DFT results

- perovskite compound LaScO₃, (001) film at +3% biaxial strain, space group P21/m, pseudocubic axes a ≤ b: PBEsol on r2SCAN+rVV10 geometries (remark: not checked against measurements) mean Born dynamical charge of lanthanum in the a direction 3.92 e, average La Born charge Z* parallel to b 4.32 e, average Born effective charge of La along the c axis 4.29 e, mean Born dynamical charge of scandium in the a direction 3.98 e, average Sc Born charge Z* parallel to b 3.96 e, average Born effective charge of Sc along the c axis 4.19 e
- perovskite compound LaLuO₃, (001) film at -1% biaxial strain, space group P21/m, pseudocubic axes a ≤ b: PBEsol on r2SCAN+rVV10 geometries (remark: not checked against measurements) mean Born dynamical charge of lanthanum in the a direction 4.29 e, average La Born charge Z* parallel to b 3.82 e, average Born effective charge of La along the c axis 4.31 e, mean Born dynamical charge of lutetium in the a direction 3.87 e, average Lu Born charge Z* parallel to b 3.80 e, average Born effective charge of Lu along the c axis 3.83 e